Simulation summary

| Compound | Symmetry | Theory | Lattice constant a [Å] | Lattice constant c [Å] | Density [g/cm³] | Mean distance to the nearest neighbour [Å] | Shortest distance between two atoms [Å] |
|---|---|---|---|---|---|---|---|
| lithium niobium bismuth oxide Li2NbBiO6 | R-3 | DFT (PBEsol) | 5.208 | 14.33 | 6.092 | 1.967 | 1.947 |